First-principles data

Q: What does DFT-LDA give for the (100) face of orthorhombic Cd₃STe₂ [Imm2, #44] (t_film = 11.1 Å) (remark: doubtful: it includes the strain energy of another functional's geometry)?
A: The surface energy per unit area is 0.36 J/m².

Task: estimate the HSE06 hybrid DFT result for the (001) surface of K2TiBr4I2 [C2/m] (18.7 Å film).
Answer: surface energy per unit area 0.05 J/m²

Q: What does r2SCAN meta-GGA give for N_{O} (next to 3 Nb) in monoclinic NbTaO₅ [P2₁/m, #11] (10% N-doped) (remark: doubtful)?
A: The largest local spin magnetic moment μ_spin is 0.560 μ_B.

Q: What does TASK give for a thin (100)-oriented layer of CuAuRb₂Te₂ (ca. 8 Å thick, in the ordered crystal's own setting, outermost Rb sites occupied by Tl)?
A: The ionization potential is 4.58 eV.

Task: estimate the DFT (PBEsol) result for V_{Al}× (13-fold site) in trigonal Al₆Zn₂Rh [P31m, #157] (periodic cell with 27 atoms).
Answer: DOS near EF (about ±0.4 eV) 0.369 states/eV per atom

Q: What does DFT-LDA give for cubic NbO [Pm-3m, #221]?
A: The DOS near EF (about ±0.4 eV) is 0.387 states/eV per atom.

Q: What does HSE06 hybrid DFT give for a thin (100)-oriented layer of RhMnSrGe₂ (t ≈ 8 Å, outermost Mn atoms replaced with Cu)?
A: The net magnetic moment μ is 0.32 μB/atom.

Q: What does r2SCAN+rVV10 give for cubic Co₇Fe [Fm-3m, #225]?
A: The DOS near EF (about ±0.4 eV) is 0.657 states/eV per atom, the spin polarisation near the Fermi level is -63.08 % and the largest local spin magnetic moment μ_spin is 2.905 μ_B.

Q: What does r2SCAN meta-GGA give for Pd_{Hf}× (20-fold site) in monoclinic Al₇Pd₂Hf₃ [C2/m, #12] (periodic cell with 36 atoms)?
A: The DOS near EF (about ±0.4 eV) is 0.359 states/eV per atom.

Q: What does optB88-vdW give for V_{Sn}× in tetragonal SnNbY [P4/nmm, #129] (periodic cell with 24 atoms)?
A: The DOS near EF (about ±0.4 eV) is 0.961 states/eV per atom.

Task: estimate the DFT-LDA result for orthorhombic SrHN [Cmcm, #63].
Answer: CBM effective mass 0.29 mₑ

Task: estimate the DFT (PBEsol) result for tetragonal RuNiCaGe₂ [I-4m2, #119].
Answer: DOS near EF (about ±0.2 eV) 0.380 states/eV per atom, G_VRH 61.60 GPa, VRH-averaged elastic modulus E 155.9 GPa, stiffness matrix element C11 187.3 GPa, stiffness matrix element C12 81.59 GPa and stiffness matrix element C13 73.62 GPa

Task: estimate the HSE12s result for the (010) face of monoclinic GaScN₂ [C2/m, #12] (t_film = 7.7 Å) (remark: doubtful: the cell's symmetry or starting geometry may have kept it from a lower structure).
Answer: electron affinity (EA) 3.18 eV

Task: estimate the HSE06+D3 result for OsHBrCl5 [Cm].
Answer: density 3.500 g cm⁻³, mean nearest-neighbour (NN) spacing 2.025 Å, a 6.604 Å, unit-cell edge length b 10.94 Å, unit-cell parameter c 6.423 Å and β (conventional cell) 113.6 degrees

Task: estimate the DFT (PBEsol) result for a thin (001)-oriented layer of GdP (t ≈ 8 Å, outermost Gd atoms replaced with Y).
Answer: mean nearest-neighbour (NN) spacing 2.778 Å, out-of-plane distance between the outermost atoms 5.690 Å and substituent–host NN distance in the slab 2.727 Å

Task: estimate the vdW-DF-cx result for the (110) face of tetragonal TiSc₄As₅ [I4/m, #87] (t_film = 11.9 Å).
Answer: DOS near EF (about ±0.2 eV) 0.322 states/eV per atom

Q: What does r2SCAN meta-GGA give for Ga_{Al} in cubic SnAlV₆ [Pm-3, #200] (site fraction 1/4)?
A: The spin polarisation near the Fermi level is -25.28 %, the net spin magnetisation per cell is 10.48 μ_B and the largest local spin magnetic moment μ_spin is 0.351 μ_B.

Task: estimate the DFT (PBEsol) result for Au_{Ca}× in tetragonal Ga₄AuPd₃Ca₂ [P-4m2, #115] (30 atoms per supercell, pure elements as reference).
Answer: formation energy E_f 2.43 eV

Task: estimate the r2SCAN+D3(BJ) result for orthorhombic AgC₄N₃ [Ima2, #46].
Answer: cell volume per atom 15.0 Å³ per atom

Task: estimate the DFT (PBEsol) result for the (100) face of tetragonal Ag₃Te [I4/mmm, #139] (t_film = 4.3 Å).
Answer: workfunction 4.15 eV

Q: What does r2SCAN meta-GGA give for Co_{Si} (next to 4 Si) in tetragonal SiSn [I-4, #82] (site fraction 1/15)?
A: The energy of substitution is 1.45 eV.

Task: estimate the r2SCAN meta-GGA result for hexagonal Co₂Mo [P6₃/mmc, #194].
Answer: DOS near EF (about ±0.4 eV) 1.449 states/eV per atom, G_VRH 138.8 GPa, VRH-averaged elastic modulus E 359.7 GPa, stiffness matrix element C11 512.7 GPa, stiffness matrix element C12 196.7 GPa and stiffness matrix element C13 175.3 GPa

Task: estimate the WC result for the (100) surface of LaAuGaAl2 [Imm2] (4.3 Å film) (remark: doubtful).
Answer: DOS near EF (about ±0.2 eV) 0.582 states/eV per atom

Q: What does r2SCAN meta-GGA give for Pt_{Ir} in hexagonal Al₃IrHf₂ [P6₃/mmc, #194] (site fraction 1/6)?
A: The DOS near EF (about ±0.4 eV) is 0.742 states/eV per atom.

Task: estimate the HISS result for the (11-20) face of trigonal Ga₂Pd₂YBa [P-3m1, #164] (t_film = 9.0 Å) (remark: doubtful: it includes the strain energy of another functional's geometry).
Answer: surface energy per unit area 0.94 J/m²

Task: estimate the DFT (PBEsol) result for the (110) surface of Sc3Pd2Zn [P4/mmm] (9.3 Å film).
Answer: workfunction 3.64 eV

Q: What does v2-sregTM give for the (100) face of tetragonal Pd₆MnMg [I4mm, #107] (t_film = 9.7 Å)?
A: The DOS near EF (about ±0.2 eV) is 0.855 states/eV per atom, the spin polarisation near the Fermi level is -2.65 % and the largest local spin magnetic moment μ_spin is 4.094 μ_B.

Task: estimate the HSE06 hybrid DFT result for Zn_{Al} in tetragonal Al₂TaTi [P4/mmm, #123] (site fraction 1/16).
Answer: DOS near EF (about ±0.4 eV) 0.443 states/eV per atom

Task: estimate the r2SCAN meta-GGA result for Al_{Si}× in trigonal Al₂LaSi₂ [P-3m1, #164] (periodic cell with 45 atoms).
Answer: mean radial displacement of the defect's first coordination shell (positive outward) 0.029 Å and largest host-atom relaxation distance 0.036 Å

Task: estimate the DFT (PBEsol) result for the (100) surface of CdSnZn2Te4 [I-4] (9.8 Å film).
Answer: ionization potential 5.04 eV

Q: What does vdW-DF-cx give for Hg substituting for Zn (site 4 of 4) in Ir3Zn7 [P-1] (1 in 21)?
A: The DOS near EF (about ±0.4 eV) is 0.305 states/eV per atom.

Task: estimate the DFT (PBEsol) result for Au_{Ta} in rhombohedral TaLaBa₂O₆ [R-3, #148] (site fraction 1/4).
Answer: energy of substitution 10.23 eV